r²SCAN+rVV10 predicts that a free-standing (101) film of 8 cation layers cut from polar orthorhombic (Pca21) Hf0.5Zr0.5O2 (polar axis c, Hf and Zr in alternate planes, with 1 × (O²⁻ added on the positive face and O²⁻ taken off on the negative face) per 37 Å² cell) (remark: not checked against measurements; it may have no barrier to the lower form; only metastable) has a Δd_7,8/d_bulk (cation layers counted from the positive-polarization face) of -6.4 %.
r²SCAN+rVV10 predicts that a polar o-phase (Pca21) HfO2 (011) film with 16 layers of metal ions and vacuum on both sides (polar c axis, bare surfaces, positive and negative faces defined by the polarization before relaxation) (remark: this method missed its lab check; the film left that phase as it relaxed, and what it became depends on the search; the phase may yet survive in DFT; a lower form may have been missed) has a Δd_7,8/d_bulk (cation layers counted from the positive-polarization face) of -24.1 %, a Δd_8,9/d_bulk (cation layers counted from the positive-polarization face) of 30.9 %, a Δd_9,10/d_bulk (cation layers counted from the positive-polarization face) of -24.2 %, a Δd_10,11/d_bulk (cation layers counted from the positive-polarization face) of 31.5 %, a Δd_11,12/d_bulk (cation layers counted from the positive-polarization face) of -25.1 % and a Δd_12,13/d_bulk (cation layers counted from the positive-polarization face) of 33.4 %.
r²SCAN+rVV10 predicts that a free-standing (101) film of 8 cation layers cut from polar orthorhombic (Pca21) ZrO2 (polar axis c, with 1 × (O²⁻ added on the positive face and O²⁻ taken off on the negative face) per 37 Å² cell) (remark: not checked against measurements) has a Δd_7,8/d_bulk (cation layers counted from the positive-polarization face) of -6.8 %.